r2SCAN+rVV10 predicts that AgAuS (Pnma) has a total magnetic moment per atom of 0.00 μB per atom.